Computed values

Within r²SCAN+U, orthorhombic Bi$_7$Ni$_4$AsO$_{24}$ in Cmme, No. 67 is found to have a heat of formation of -1.09 eV atom⁻¹. Within DFT (r2SCAN), G-phase Zr$_6$Co$_{16}$Ge$_7$ is found to have a heat of formation of -0.40 eV atom⁻¹.